DFT results

According to DFT (r2SCAN), triclinic ZrHf₃Sr₂Ba₂O₁₂ (P1̄) has a density of 7.449 g/cm³, a mean distance to the nearest neighbour of 2.203 Å, a lattice constant a of 5.852 Å, a lattice constant b of 5.855 Å, a lattice constant c of 8.254 Å and a mean distance from Hf to its 6 nearest neighbours of 2.077 Å. Experiment gives LaI3 (Cmcm) a density of 5.63 g/cm³. At the PBE+D3(BJ) level, rhombohedral LaI₃ (R3̄) shows a density of 4.676 g/cm³, a mean distance to the nearest neighbour of 3.159 Å, a lattice constant a of 7.849 Å, a lattice constant c of 20.75 Å and a mean distance from La to its 6 nearest neighbours of 3.160 Å. According to DFT (PBE), trigonal Sn₃Sr₂BaO₉ (P3̄m1) has a density of 6.405 g/cm³, a mean distance to the nearest neighbour of 2.221 Å, a lattice constant a of 5.837 Å, a lattice constant c of 7.142 Å, a mean distance from Ba to its 12 nearest neighbours of 2.938 Å and a mean distance from Sr to its 12 nearest neighbours of 2.907 Å. At the DFT (PBEsol) level, orthorhombic In₂Al₂AsSb₃ (Cmm2) shows a density of 4.986 g/cm³, a mean distance to the nearest neighbour of 2.616 Å, a lattice constant a of 8.784 Å, a lattice constant b of 8.818 Å, a lattice constant c of 6.224 Å and a mean distance from Al to its 4 nearest neighbours of 2.635 Å.